ordered Cd0.25Zn0.75Te(110) slab (space group P-43m) / r²SCAN+rVV10 / E_vac − E_CBM (semilocal DFT) 3.71 eV / ionization potential (semilocal DFT) 5.39 eV
Sc3GaO6 (space group R-3), (21-34) surface / r²SCAN / E_vac − E_CBM (semilocal DFT) 1.40 eV / ionization potential (semilocal DFT) 6.36 eV
alpha-Ga4GeO8(20-1) slab / r²SCAN+rVV10 / E_vac − E_CBM (semilocal DFT) 6.12 eV / ionization potential (semilocal DFT) 9.21 eV
Al8SiO14(100) slab (space group Pmc21) / r²SCAN (remark: a learned potential puts a cut that couldn't be used 1.08 J/m² lower) / E_vac − E_CBM (semilocal DFT) 2.50 eV / ionization potential (semilocal DFT) 6.54 eV
Ba2Ta2O7 (space group Cmcm), (010) surface / r²SCAN+rVV10 / E_vac − E_CBM (semilocal DFT) 3.99 eV / ionization potential (semilocal DFT) 7.38 eV
K2ZrI6 (space group R-3), (0001) surface / r²SCAN+rVV10 / E_vac − E_CBM (semilocal DFT) 3.99 eV / ionization potential (semilocal DFT) 6.04 eV
Mg3WN4 (space group Pmn21), (010) surface / r²SCAN / E_vac − E_CBM (semilocal DFT) 0.98 eV / ionization potential (semilocal DFT) 5.14 eV
CdZn2S3 (space group Cc), (010) surface / r²SCAN+rVV10 / E_vac − E_CBM (semilocal DFT) 4.08 eV / ionization potential (semilocal DFT) 6.25 eV
Pb4GeTe5 (space group R-3m), (10-110) surface / r²SCAN+rVV10 (remark: the crystal distorts in a learned potential) / E_vac − E_CBM (semilocal DFT) 3.71 eV / ionization potential (semilocal DFT) 4.55 eV
BiO2(110) slab (space group C2/c) / r²SCAN+rVV10 / E_vac − E_CBM (semilocal DFT) 4.39 eV / ionization potential (semilocal DFT) 5.75 eV
RbCuO(110) slab (space group I4/mmm) / r²SCAN / E_vac − E_CBM (semilocal DFT) 0.96 eV / ionization potential (semilocal DFT) 2.45 eV
Ba2TiS4(001) slab (space group Pnma) / r²SCAN+rVV10 / E_vac − E_CBM (semilocal DFT) 2.45 eV / ionization potential (semilocal DFT) 4.85 eV
Zn3BeS4(11-20) slab (space group R3m) / r²SCAN+rVV10 / E_vac − E_CBM (semilocal DFT) 3.06 eV / ionization potential (semilocal DFT) 6.23 eV
SrGeO3(001) slab (space group P212121) / r²SCAN / E_vac − E_CBM (semilocal DFT) 1.98 eV / ionization potential (semilocal DFT) 6.28 eV
Sr2MgTeO6(110) slab (space group C2/m) / r²SCAN+rVV10 (remark: about 2.4 eV more on a face of like energy) / E_vac − E_CBM (semilocal DFT) 0.68 eV / ionization potential (semilocal DFT) 4.61 eV
ordered CdTe0.25S0.75(110) slab (space group P-43m) / r²SCAN+rVV10 / E_vac − E_CBM (semilocal DFT) 4.81 eV / ionization potential (semilocal DFT) 5.96 eV